Simulation summary

Task: estimate the PET-MAD result for Ni12 Si3 Ta1 (Im-3m, #229) (temperature: 1600).
Answer: CTE anisotropy Δα (max − min over a, b and c) between 300 K and 1600 K, from MD using a universal MLIP 0.0 ppm/°C

Task: estimate the PET-MAD result for C4 Hf9 N6 (P-1, #2) (temperature: 1600).
Answer: CTE anisotropy Δα (max − min over a, b and c) between 300 K and 1600 K, from MD using a universal MLIP 1.0 ppm/°C

Task: estimate the PET-MAD result for Mo5 N15 Ti11 (P4mm, #99) (temperature: 1600).
Answer: CTE anisotropy Δα (max − min over a, b and c) between 300 K and 1600 K, from MD using a universal MLIP 2.1 ppm/°C